Simulation summary

[r2SCAN] ordered Sn0.25Si0.75O2 in P3, No. 143 (remark: doubtful: the cell and its end members may not have kept one structure): ΔH_mix relative to SiO2 (P6322) and SnO2 (P6322) = 9.296 meV atom⁻¹